Computed values

crystal, symmetry, method, electron effective mass m* [m0]
ordered Mg₀.₅Hg₀.₂₅Zn₀.₂₅S, Cm, PBE+D3, 0.19